{"compound": "rhombohedral MnFe4", "space_group": "#166", "method": "PBE", "remark": "doubtful", "density of states N(E) averaged over approximately E_F ± 0.2 eV [states/eV per atom]": 1.699}
{"compound": "RuCoNiSi6", "space_group": "P3m1", "system": "+0.75% biaxial strain in the (0001) plane", "method": "PBEsol", "density of states N(E) averaged over approximately E_F ± 0.2 eV [states/eV per atom]": 0.330}
{"compound": "orthorhombic WTiO4", "space_group": "#65", "system": "+1.2% shear strain between [100] and [001]", "method": "r2SCAN", "density of states N(E) averaged over approximately E_F ± 0.2 eV [states/eV per atom]": 0.608}
{"compound": "hexagonal Co3Ru", "space_group": "#187", "method": "PBEsol", "density of states N(E) averaged over approximately E_F ± 0.2 eV [states/eV per atom]": 1.031, "mean Fermi velocity ⟨v_F⟩ [10⁵ m/s]": 3.349, "spin polarization near E_F [%]": -18.65, "maximum local spin moment [Bohr magnetons]": 1.671}
{"compound": "CdSbSnBr", "space_group": "Pmmn", "method": "PBEsol+SOC", "density of states N(E) averaged over approximately E_F ± 0.2 eV [states/eV per atom]": 0.286}
{"compound": "ZrNbN2", "space_group": "P-6m2", "system": "+3% biaxial strain in the (0001) plane, other dimensions held", "method": "LDA", "density of states N(E) averaged over approximately E_F ± 0.2 eV [states/eV per atom]": 0.458, "mean Fermi velocity ⟨v_F⟩ [10⁵ m/s]": 4.080, "strain energy per atom [meV atom⁻¹]": 42.38, "mean in-plane stress σ_∥ (positive = tensile) [GPa]": 19.75}
{"compound": "TiNbMo2", "space_group": "C2/m", "system": "+1.5% shear strain between [001] and [010]", "method": "r2SCAN", "density of states N(E) averaged over approximately E_F ± 0.2 eV [states/eV per atom]": 1.054, "mean Fermi velocity ⟨v_F⟩ [10⁵ m/s]": 4.707, "strain energy per atom [meV atom⁻¹]": 0.783, "shear stress component [GPa]": 1.032}
{"compound": "tetragonal ZrNb2N3", "space_group": "#139", "system": "on the lattice of TiNb2N3", "method": "PBEsol", "density of states N(E) averaged over approximately E_F ± 0.2 eV [states/eV per atom]": 0.400}
{"compound": "rhombohedral VNbSi2", "space_group": "#166", "method": "r2SCAN", "density of states N(E) averaged over approximately E_F ± 0.2 eV [states/eV per atom]": 0.779, "mean Fermi velocity ⟨v_F⟩ [10⁵ m/s]": 4.080}
{"compound": "trigonal Ga2NP", "space_group": "#156", "system": "+2.4% uniaxial strain along [0001]", "method": "PBEsol", "density of states N(E) averaged over approximately E_F ± 0.2 eV [states/eV per atom]": 0.098, "strain energy per atom [meV atom⁻¹]": 5.916, "σ (uniaxial, tension positive) [GPa]": 5.110}
{"compound": "monoclinic Hf2TiMoC4", "space_group": "#12", "system": "-0.5% uniaxial strain along [010]", "method": "WC", "density of states N(E) averaged over approximately E_F ± 0.2 eV [states/eV per atom]": 0.351}
{"compound": "orthorhombic CoRu2Si6", "space_group": "#71", "system": "on the lattice of CoNi2Si6", "method": "PBE", "density of states N(E) averaged over approximately E_F ± 0.2 eV [states/eV per atom]": 0.323}